Calculated properties

When BiGaTeO6 in P-31c, No. 163 is calculated with r2SCAN, the pressure derivative of the band gap is 12.0 meV/GPa, the calculated band gap volume deformation potential is -1.77 eV, the calculated V(∂E_g^dir/∂V) is -1.75 eV and the bulk modulus B is 147 GPa.

We ran r2SCAN on PdCu8 in I4/mmm, No. 139 and found that its formation energy is -0.04 eV per atom.

When Mg6FeGa2 in P-62m, No. 189 is calculated with r2SCAN, the maximum spin moment within an atomic sphere is 2.84 Bohr magnetons.

We ran r2SCAN+U on NiTi4O4(PO4)4 in P21/c, No. 14 and found that its electron band mass is 21.00 mₑ.

We ran r2SCAN on Sc8As3PS4 in R-3m, No. 166 and found that its average interband ε₂ between 800 and 2500 nm is 2.1.

We ran r2SCAN+rVV10 on BaGaBi2 in C2/c, No. 15 and found that its imaginary part of the dielectric constant due to interband transitions at 0.5 eV is 18, its imaginary part of the dielectric constant due to interband transitions at 0.75 eV is 19, its imaginary part of the dielectric constant due to interband transitions at 1 eV is 17, its imaginary part of the dielectric constant due to interband transitions at 1.25 eV is 17, its imaginary part of the dielectric constant due to interband transitions at 1.5 eV is 20 and its imaginary part of the dielectric constant due to interband transitions at 2 eV is 22.

When CrFeB in Ima2, No. 46 is calculated with r2SCAN, the electric field gradient V_zz at Cr is 2.01 ×10²¹ V/m², the η_Q(Cr) is 0.44, the modulus of the chromium nuclear quadrupole coupling e²Qq/h is 7.28 MHz, the frequency of the uppermost Cr NQR line is 3.76 MHz, the electric field gradient V_zz at Fe is -2.54 ×10²¹ V/m² and the η_Q(Fe) is 0.17.

When TiPt2Al2 in Pmmn, No. 59 is calculated with r2SCAN, the unscreened Drude plasma energy is 3.67 eV, the minimum unscreened ħω_p over polarizations is 1.81 eV, the lowest bulk plasmon energy is 16.45 eV, the total solar absorptance of an opaque surface is 46 %, the visible light transmission (VLT) through a 10 nm film is 25 % and the spectral width of the hyperbolic regime is 0.00 eV.

When YbB2C in P42/mbc, No. 135 is calculated with r2SCAN, the distance between the nearest boron and carbon atoms is 1.57 Å and the distance between the nearest ytterbium and carbon atoms is 2.57 Å.

We ran r2SCAN+rVV10 on In3Se4 in C2/m, No. 12 and found that its Drude plasma energy ħΩ_p is 2.74 eV, its √⟨v_F²⟩ is 6.68 ×10⁵ m/s, its interconnect figure of merit ρλ is 45.9 ×10⁻¹⁶ Ω m², its smallest intraband plasma frequency is 1.50 eV, its largest principal plasma frequency is 3.49 eV and its ρλ product along the best axis is 27.7 ×10⁻¹⁶ Ω m².

We ran r2SCAN on Sr2Au3Sn in Imm2, No. 44 and found that its mean Bader charge on strontium atoms is 1.46 e, its mean Bader charge on gold atoms is -0.92 e and its mean Bader charge on tin atoms is -0.15 e.

We ran r2SCAN on Ni5RhSe8 in F-43m, No. 216 and found that its Curie transition temperature is 41 K.

When Pr3Si2S8Cl in C2/c, No. 15 is calculated with r2SCAN, the distance between the nearest silicon and sulfur atoms is 2.11 Å, the distance between the nearest praseodymium and sulfur atoms is 2.90 Å and the distance between the nearest praseodymium and chlorine atoms is 2.92 Å.

We ran r2SCAN+rVV10 on Ba5Bi2OS in P4/mmm, No. 123 and found that its ratio of bulk modulus to shear modulus is 1.68, its longitudinal sound velocity v_L is 3.41 km s⁻¹, its speed of sound (transverse waves) is 1.96 km s⁻¹, its Debye-averaged speed of sound is 2.18 km s⁻¹, its Θ_D is 195 K and its lower limit of lattice thermal conductivity is 0.37 W m-1 K-1.

We ran r2SCAN on Rb4KHg3F12 in Im-3m, No. 229 and found that its C11 is 74.6 GPa, its C12 is 30.6 GPa and its C44 is 6.6 GPa.

When YAgO2 in R-3m, No. 166 is calculated with GW (G0W0 from r2SCAN), the calculated smallest direct band-gap energy E_g,dir is 4.63 eV, the Z_VBM is 0.76, the Z factor at the conduction band edge is 0.79, the calculated band gap including spin-orbit coupling is 4.26 eV and the calculated minimum vertical band gap in the presence of SOC is 4.60 eV.

When MnGaMoO6 in P42nm, No. 102 is calculated with r2SCAN+U shifted to the HSE06 gap, the calculated optical absorption onset relative to E_g is 0.33 eV, the photon energy at which the direct absorption coefficient reaches 10 μm⁻¹ is 2.13 eV, the linear absorption coefficient (direct transitions, 589 nm) is 9.3 per μm and the theoretical maximum power conversion efficiency of a 0.5 μm thick solar cell from direct absorption is 26.5 %.

When Y3Pt7Cu2 in R-3m, No. 166 is calculated with r2SCAN, the Drude plasma energy ħΩ_p is 2.93 eV, the √⟨v_F²⟩ is 3.11 ×10⁵ m/s, the interconnect figure of merit ρλ is 18.8 ×10⁻¹⁶ Ω m², the smallest intraband plasma frequency is 2.78 eV, the largest principal plasma frequency is 3.00 eV and the ρλ product along the best axis is 18.5 ×10⁻¹⁶ Ω m².

We ran r2SCAN on Na3VO2S2 in Pbca, No. 61 and found that its electron mass parallel to the b-axis is 13 mₑ, its electron effective mass m_e* along the c direction is 22 mₑ and its a-axis electron effective mass is 24 mₑ.

We ran r2SCAN+U on CrSnSbO6 in P42nm, No. 102 and found that its maximum spin moment within an atomic sphere is 2.45 Bohr magnetons and its altermagnetic stabilisation energy, min E_other − min E_AM is -1.3 meV per magnetic atom.

We ran r2SCAN shifted to the HSE06 gap on K6BaO4 in P63mc, No. 186 and found that its photon energy at which the direct absorption coefficient reaches 1 μm⁻¹ is 3.53 eV, its calculated optical absorption onset relative to E_g is 0.39 eV, its photon energy at which the direct absorption coefficient reaches 10 μm⁻¹ is 4.09 eV, its linear absorption coefficient (direct transitions, 589 nm) is 0.00 per μm and its theoretical maximum power conversion efficiency of a 0.5 μm thick solar cell from direct absorption is 1.2 %.

We ran r2SCAN on the 99Ru Mössbauer effect in FeRu2Al3 in P4/mmm, No. 123 and found that its Ru Mössbauer isomer shift with respect to ruthenium metal is -0.42 mm/s, its Ru quadrupole coupling constant is -0.14 mm/s, its electric field gradient V_zz at Ru is -1.77 ×10²¹ V/m² and its η_Q(Ru) is 0.67.

When La3Ag2 in I4/mmm, No. 139 is calculated with r2SCAN (remark: metallic, and in good metals electrons carry most of the heat), the ratio of bulk modulus to shear modulus is 1.98, the longitudinal sound velocity v_L is 3.06 km s⁻¹, the speed of sound (transverse waves) is 1.68 km s⁻¹, the Debye-averaged speed of sound is 1.87 km s⁻¹, the Θ_D is 180 K and the lower limit of lattice thermal conductivity is 0.37 W m-1 K-1.

We ran r2SCAN on La2Ag5Zn12 in R-3m, No. 166 and found that its mean Bader charge on lanthanum atoms is 1.45 e, its mean Bader charge on silver atoms is -0.37 e and its mean Bader charge on zinc atoms is -0.09 e.

We ran r2SCAN shifted to the HSE06 gap on MgIn2(BO3)2 in P-1, No. 2 and found that its zero-frequency electronic refractive index is 1.91, its electronic dielectric constant is 3.64, its optical constant n at 589 nm is 1.96, its long-wavelength Δn is 0.199, its birefringence Δn at 589 nm is 0.238 and its Abbe number V_d is 21.

We ran r2SCAN+rVV10 on NH4Gd(C2O4)2·H2O in P2/c and found that its pressure derivative of the band gap is -64.7 meV/GPa, its calculated band gap volume deformation potential is 1.88 eV, its calculated V(∂E_g^dir/∂V) is 1.89 eV, its d(log moment)/d(log volume) is 0.00 and its bulk modulus B is 29.1 GPa.

We ran r2SCAN on BaPd2SnSb in P21/m, No. 11 and found that its atomic volume is 24.4 A^3/atom.

When Fr2In2(Te4O10)(TeO3)2 in P-1, No. 2 is calculated with r2SCAN, the distance between the nearest tellurium and oxygen atoms is 1.86 Å, the distance between the nearest indium and oxygen atoms is 2.16 Å and the distance between the nearest francium and oxygen atoms is 3.07 Å.

We ran r2SCAN on Ba5Pd3 in C2/m, No. 12 and found that its Ba 5p orbital occupancy per atom is 6.0, its E_F-referenced center of mass of the occupied Ba 5p partial DOS is -14.26 eV, its Pd 4d orbital occupancy per atom is 9.7 and its E_F-referenced center of mass of the occupied Pd 4d partial DOS is -2.66 eV.

When LiCa2PaS5 in Cmc21 is calculated with r2SCAN+rVV10, the formation energy is -1.98 eV per atom.

We ran r2SCAN on Hf4GaC2Sb in P-6m2, No. 187 and found that its (ρλ)_max (worst transport axis) is 45.0 ×10⁻¹⁶ Ω m².

When NbIrCuAl in F-43m, No. 216 is calculated with r2SCAN, the formation energy is -0.55 eV per atom.